Calculated properties

At the BEEF-vdW on rev-vdW-DF2 geometries level, an ordered monolayer of the carboxylic acid C12H25NO2 (R-COOH → RCOO* + ½ H2, R = 11-aminoundecyl) on clean ruthenium (0001) surface (3.97 molecules per square nanometre, with 1 in the computational cell) (remark: not checked against measurements) shows a SAM formation energy per molecule vs the unfunctionalized surface and gas-phase precursor (negative if exothermic) of -1.83 eV and a work function of the surface without the monolayer of 5.23 eV.
At the ωB97M-V//ωB97X-D3(BJ) level, the gas-phase protolysis Mo(CH2CHCH2)Cp(CO)2 + (CH3)2NNH2 → Mo(CH3N(CH3)NH)Cp(CO)2 + CH3CHCH2 shows an Eckart tunnelling factor κ at 100 °C for the highest TS of 3.7, an Eckart tunnelling factor κ at 200 °C for the highest TS of 2.1, an Eckart tunnelling factor κ at 300 °C for the highest TS of 1.6 and an Eckart tunnelling factor κ at 400 °C for the highest TS of 1.4.
According to HSE06, a near-interfacial Sb atom occupying one Si site in a stack of SiO2 on the polar planes of 4H-SiC (4H-SiC(000-1)/SiO2, C face, interface 2, 1.3 Å inside the SiC, site coordination 4 C) (remark: one site in one model; a metastable level; includes a wider rearrangement of the stack; not converged with the cell's size; this method missed its lab check; includes rebonding) has an E_opt(0 → -1) above E_V of 4H-SiC of 3.70 eV, an energy gained by relaxing the defect in charge state -1 from the geometry of charge state 0 of 2.85 eV and a ΔQ (0/-1) of 8.5 amu^½ Å.
At the RPBE//rev-vdW-DF2 level, EtCp release from Al(N(CH3)2)2(EtCp)* to Al(N(CH3)2)2* on RuAl(110) terminated by both Al and Ru, with the EtCp remaining adsorbed as EtCp* (remark: this method puts whole depositions too far uphill; an adsorbate's ring lies on the surface, and has nearly left its metal) shows an energy change of the surface reaction, each species adsorbed on its own of -0.18 eV.
According to r2SCAN with semicore states, an In atom (bonded to 6 O at 2.05 to 2.46 Å) in amorphous multicomponent oxide with In, Ga and Zn cations in a mole ratio of 3:1:1 (sample 5, generated by quenching, no defect introduced) (remark: such values missed their lab check, which had only other elements; a learned potential made the glass) has a ¹¹⁵In nuclear quadrupole coupling constant (C_Q) of -373 MHz.
At the r2SCAN+rVV10 level, a gain peak (mostly the O-H stretch of hydrogen-bonded OH bonded to Si; the higher in wavenumber of 2 such) in the infrared difference spectrum (after less before, reacting groups only, field normal to the surface, 20 cm-1 line width) of the step Si-O-H* + HfCl4 → Si-O-HfCl3* + HCl (earlier: SiCl4 binds at O-H and loses Cl as HCl, then H2O replaces the grafted group's Cl with OH, releasing HCl (three times)) on α-cristobalite SiO2(101) surface with 4.9 single silanol groups per nm² (1.6 nm² supercell) (remark: not checked against measurements; the product may have lower forms) shows an increase in infrared intensity per cell (equivalent single line of the same height) of 52 km/mol.
According to LDA, polar orthorhombic (Pca21) ZrO2 with Sc on 6.25% of the cation sites and Cl on 3.12% of the anion sites (at zero stress, one Zr30Sc2O62Cl2 SQS realization, spatially uniform switching, roles of polar and spacer layers exchanged) (remark: not checked against measurements) has a ferroelectric switching energy barrier of 71.7 meV per formula unit, an energy of the switched state referenced to the as-built state, dopants staying on the same sites of 64.8 meV per formula unit and a half of the polarisation reversal 2P_s along the c-axis of 49.2 μC/cm2.
At the HSE06-D3(BJ)//r2SCAN+rVV10 level, the ligand transfer F* + BBr3 → Br* + BFBr2, which hands Br to a top Li atom (originally bonded to 5 F) on (100) facet of LiF (surface unit cell of 1.18 nm²) (remark: not checked against measurements) shows a ΔE_ads before reaction (negative if bound) of -1.18 eV, a ΔE (separated reactants → separated products) of -0.54 eV, a final-state energy before desorption, relative to the separated reactants of -1.07 eV and a desorption energy of the volatile product of 0.53 eV.
According to HSE06, the V_N + 2F defect close to the interface of Si3N4 on the polar faces of GaN (d = 1.4 Å into GaN, interface 1: Ga-polar GaN(0001)/Si3N4) (remark: one site in one model; the defect moves or rebonds away from this site) has a net spin magnetic moment in charge state -1 of 0.00 μ_B.
According to HSE06, a nickel dopant on a titanium site (Ni_Ti) in anatase titanium(IV) oxide (charge +1, spin 1/2, about Cs symmetry, nucleus: O with 3 Ti at 1.92 to 2.00 Å, 2.74 Å from the atom with the most spin, mean of 2 alike) (remark: a lower, rearranged state exists) has a ¹⁷O hyperfine coupling (A_xx + A_yy + A_zz)/3 of -7.27 MHz, a uniaxial hyperfine constant b of the oxygen-17 nucleus (A∥ = a + 2b) of -5.35 MHz, a ¹⁷O quadrupole coupling constant of -1.21 MHz, an asymmetry of the EFG tensor of 0.79, a ∫(ρ↑ − ρ↓) dV over the atom's Voronoi cell of 0.029 electrons and a site-projected net spin of s character (PAW sphere) of 0.001 electrons.
According to G0W0@ωB97X-D3(BJ)//ωB97X-D3(BJ), gaseous Mo(PhEt) (name: (ethylbenzene)molybdenum) (remark: not checked against measurements) has a binding energy of occupied level 1 counted down from the HOMO, degenerate levels counted once of 5.7 eV, a binding energy of occupied level 2 counted down from the HOMO, degenerate levels counted once of 6.3 eV, a binding energy of occupied level 3 counted down from the HOMO, degenerate levels counted once of 9.5 eV, a binding energy of occupied level 4 counted down from the HOMO, degenerate levels counted once of 9.8 eV, a binding energy of occupied level 5 counted down from the HOMO, degenerate levels counted once of 11.4 eV and a binding energy of occupied level 6 counted down from the HOMO, degenerate levels counted once of 11.7 eV.
At the rev-vdW-DF2 level, gaseous Fe(C5H4Br)2 (C5H4Br has SMILES Brc1ccc[cH-]1) (from the P21 crystal, 2 f.u. per primitive cell) shows a molecular dipole moment of 2.63 D, a lowest normal-mode frequency (harmonic) of 18 cm^-1 and a d_avg(Fe–C) of 2.029 Å.